Simulation summary

Compound  System  Method  Remark  Result
Ir(111) with a quarter monolayer of O adsorbed at fcc hollows in a (2×2) pattern  Ta atom (bonded to 5 F, and to O of the surface) of intact adsorbed TaF5, coverage = 0.98/nm2  r2SCAN ΔSCF on r2SCAN+rVV10 geometries  not checked against measurements; a bond of the surface opens; less sure for a transition metal in a compound  XPS chemical shift of Ta 4f7/2 vs. Ta bonded to 5 F in TaF5(g) (adsorbate-free surface work function added) -4.61 eV; tantalum 4f7/2 chemical shift (initial-state part, relative to tantalum bonded to 5 F in TaF5 vapour, after adding the work function of the surface without adsorbates) -1.52 eV; final-state (FS) term of the Ta 4f7/2 CLS (ref. Ta bound to 5 F in TaF5 gas, adsorbate-free surface WF added) -3.09 eV
clean (110) surface of molybdenum  Ta atom (bonded to 5 F, and to Mo of the surface) of intact adsorbed TaF5, coverage = 0.89/nm2  PBEsol ΔSCF on r2SCAN+rVV10 geometries  not checked against measurements; partly dissociated, with a bond stretched by over 18%; less sure for a transition metal in a compound  XPS chemical shift of Ta 4f7/2 vs. Ta bonded to 5 F in TaF5(g) (adsorbate-free surface work function added) -6.01 eV
Si3N4(0001) (β phase, NH2: 6.0 nm⁻², NH: 6.0 nm⁻²)  Ta atom (in C8H21N3Ta; bonded to 3 N, and to N of the surface) of the adsorbed product of the step N-Ta(NtBu)(NEt2)2* + NH3 → N-Ta(NtBu)(NH2)(NEt2)* + HNEt2 (earlier: Ta(NtBu)(NEt2)3 binds at N-H and loses NEt2 as HNEt2), coverage = 0.67/nm2  PBEsol ΔSCF on r2SCAN+rVV10 geometries  not checked against measurements; the product may have lower forms; less sure for a transition metal in a compound  core-level Ta 4f7/2 binding-energy shift (relative to Ta bonded to 4 N in gaseous Ta(NtBu)(NEt2)3) -0.45 eV
(111) surface of TiN with a full NH overlayer where the next nitrogen layer would lie  Ta atom (in C8H24N4Ta; bonded to 4 N, and to N of the surface) of the adsorbed product of the step N-H* + Ta(NMe2)5 → N-Ta(NMe2)4* + HNMe2, coverage = 1.08/nm2  PBEsol ΔSCF on r2SCAN+rVV10 geometries  not checked against measurements; an idealized termination; the product may have lower forms; less sure for a transition metal in a compound  core-level Ta 4f7/2 binding-energy shift (relative to Ta bonded to 5 N in gaseous Ta(NMe2)5, after adding the adsorbate-free surface's work function) -1.89 eV
amorphous Ta2O5 surface at a coverage of 4.7 OH per nm²  surface Ta atom (bonded to 5 O, and to Cl of the adsorbate; 1.9 Å below the adsorbate-free surface's top heavy atom) beside reacted SiH2Cl2 (split into ClH2Si (on O) and Cl (on Ta)), coverage = 0.79/nm2  PBEsol ΔSCF on r2SCAN+rVV10 geometries  its lab check passed, but had no case like this; one small patch, and a learned potential made the glass; the surface is metastable, as it has a lower form; other products may be lower; less sure for a transition metal in a compound  tantalum 4f7/2 core-electron binding energy shift (ΔCEBE) from the same level in the substrate -0.16 eV
TaN(100) (cubic, clean, distorted)  surface Ta atom (bonded to 5 N, and to N of the adsorbate; 0.5 Å below the adsorbate-free surface's top heavy atom; one of 3 alike) beside intact adsorbed benzotriazole, coverage = 0.65/nm2  PBEsol ΔSCF on r2SCAN+rVV10 geometries  its lab check passed, but had no case like this; the thin slab distorts; the surface is metastable, as it has a lower form; the slab is probably too thin, so it may be 0.4 eV off  tantalum 4f7/2 core-electron binding energy shift (ΔCEBE) from the same level in the substrate -0.16 eV